First-principles data

1. interstitial Sn atom in amorphous hydrogenated silicon carbonitride, a-SiCN:H, containing 21 at.% H, charge +2, Fermi level at mid-gap, mean over cells' lowest sites: DD-PBE0 on r²SCAN geometries (remark: not checked against measurements; the glass is a bond-switching model; the guest binds to a flaw of the glass in some cells; the glass settled further in some cells) incorporation energy relative to an isolated Sn atom -1.24 eV
2. Mo2C (Pbcn), Mg on Mo's site, rich limits set by the pure elements or spontaneous vacancies, ignoring other compounds: PBEsol on r²SCAN geometries (remark: not checked against measurements) solution energy of Mg under Mo-rich conditions, relative to bulk Mg 0.88 eV, solution energy of Mg under C-rich conditions, relative to bulk Mg 0.57 eV
3. hexagonal zirconium diboride (P6/mmm), germanium on the zirconium site (GeZr): RPBE on r²SCAN geometries (remark: not checked against measurements; may not be converged with the cell's size) heat of solution of germanium (references: bulk Ge and bulk Zr) 5.99 eV
4. molybdenum interstitial in amorphous As2Se3, charge +2, Fermi level at mid-gap, mean over cells' lowest sites: PBEsol on r²SCAN geometries (remark: not checked against measurements; a learned potential made the glass; the guest binds to a flaw of the glass in some cells) E_sol (ref. bulk Mo) -0.03 eV, incorporation energy relative to an isolated Mo atom -7.14 eV
5. cubic RuTi (Pm-3m), silver on the ruthenium site (AgRu): PBEsol on r²SCAN geometries (remark: not checked against measurements) heat of solution of silver (references: bulk Ag and bulk Ru) 2.34 eV
6. an extra P atom in amorphous Ta75Si25, relaxed from the largest voids, mean over sites: r2SCAN (remark: not checked against measurements; a learned potential made the glass) E_sol (ref. bulk P) -1.17 eV
7. Hf2Si2O5N2 (amorphous), one H2O molecule, at one cell's lowest site, centred 2.17 Å from the nearest atom of the undisturbed glass, closest contact H to O 1.76 Å: rev-vdW-DF2 on r²SCAN+rVV10 geometries (remark: not checked against measurements; a learned potential made the glass; for the intact gas, which may also react with the glass) solution energy E_sol (gas-phase reference, negative = bound) -0.77 eV
8. Ta2AlC (P63/mmc), Cl trapped at a vacancy of Al, Cl next to 3 Ta, including the vacancy's formation, Cl taken from Cl2 gas, removed Al referred to the pure element: RPBE on rescaled r²SCAN geometries (remark: not checked against measurements) dissolution energy neglecting zero-point vibrations 2.78 eV, dissolution energy with r2SCAN zero-point correction 2.82 eV
9. one Ge atom inserted into a silicon-rich a-SiN:H network containing 13% hydrogen, charge 0, mean over cells' lowest sites: r2SCAN (remark: not checked against measurements; the glass is a bond-switching model) E_sol (ref. bulk Ge) 1.01 eV, incorporation energy relative to an isolated Ge atom -2.87 eV
10. an extra Ir atom in amorphous SiO2 of low density, charge +1, Fermi level at mid-gap, mean over cells' lowest sites: r2SCAN (remark: not checked against measurements; the glass is a bond-switching model) E_sol (ref. bulk Ir) 5.83 eV, incorporation energy relative to an isolated Ir atom -1.27 eV
11. trigonal tantalum hemicarbide (P-3m1), cadmium on the tantalum site (CdTa): RPBE on r²SCAN geometries (remark: not checked against measurements) heat of solution of cadmium (references: bulk Cd and bulk Ta) 3.77 eV
12. Y2O3 (amorphous), one H2 molecule, at one cell's lowest site, centred 2.28 Å from the nearest atom of the undisturbed glass, closest contact H to O 2.05 Å: r²SCAN on r²SCAN+rVV10 geometries (remark: not checked against measurements; a learned potential made the glass; for the intact gas, which may also react with the glass) solution energy E_sol (gas-phase reference, negative = bound) 0.19 eV